| crystal | space group | theory | result |
|---|---|---|---|
| Pt2Cu3Ga8 | Cmmm, orthorhombic | r²SCAN | states at Fermi level with spin-orbit coupling 0.30 per eV per atom |
| La5C2I9 | P-1, triclinic | r²SCAN+rVV10 shifted to the HSE06 gap | refractive index at 589 nm (at 29° from a) 2.55; refractive index at 589 nm (at 37° from c) 2.71; refractive index at 589 nm (at 27° from b) 3.11 |
| SrAs2 | P21/c, monoclinic | r²SCAN+rVV10 shifted to the HSE06 gap | refractive index at 589 nm (at 53° from a) 3.31; refractive index at 589 nm (along b) 3.85; refractive index at 589 nm (at 15° from c) 3.94 |
| C5H10Cl2O2 | Cc, monoclinic | r²SCAN+rVV10 | energy of formation -0.41 eV/atom |
| CuAl2O4 | Cm, monoclinic | HSE | theoretical band gap 0.77 eV |
| La6IrP2Se3 | C2/m, monoclinic | r²SCAN+rVV10 | interband ε2 (3 eV) 9.7; interband ε2 (5 eV) 8.7 |
| Ti2AuIn | P4/mmm, tetragonal | r²SCAN | energy of formation -0.36 eV/atom |
| Nb2MnPd9 | P4/mmm, tetragonal | r²SCAN | net moment 0.00 μB/atom |